NaAu3ZrSe4 (P-43m) by r2SCAN => m_e* 0.10 m_e
Cd2MgHg2ZnS6 (Cm) by PBEsol => m_e* 0.11 m_e
CaSrICl3 (R3m) by r2SCAN (remark: doubtful) => m_e* 0.89 m_e
Cd2BN2Cl (C2/c) by LDA => m_e* 0.42 m_e
Cs5AgCl4 (I4/mmm) by PBEsol+D3(BJ) => m_e* 0.33 m_e
TiSi3C4 (P-4m2) by GFN1-xTB (tight binding) (remark: doubtful) => m_e* 4.82 m_e
Pb2Ag2SeTeF2 (P4mm) by PBEsol (remark: doubtful) => m_e* 0.28 m_e
Pb2MgI6 (P-31m) by rev-vdW-DF2 => m_e* 0.39 m_e
HgZn4S2Se3 (R3m) by PBEsol => m_e* 0.09 m_e
CsRbAs2F8 (C2) by r2SCAN => m_e* 1.44 m_e
barium zirconium trisulfide (R-3c) by PBEsol (remark: doubtful) => m_e* 0.31 m_e
Ca2WSeO8 (I-4) by r2SCAN => m_e* 1.15 m_e